DFT results

Compound; System; Functional; Remark; Cl-Li distance at the transition state (a bond that the reaction forms) [Å]; C-F distance at the transition state (a bond that the reaction forms) [Å]; C-Cl distance at the transition state (a bond that the reaction breaks) [Å]; F-Li distance at the transition state (a bond that the reaction breaks) [Å]; Lower bound on the transition state's imaginary frequency [cm-1]
LiF(100) slab; ligand transfer F* + CH3COCl → Cl* + CH3COF, which hands Cl to a top Li atom (originally bonded to 5 F), 1.18 nm² surface cell; r2SCAN+rVV10; the saddle may be that of another motion; 2.28; 1.43; 2.56; 3.48; 46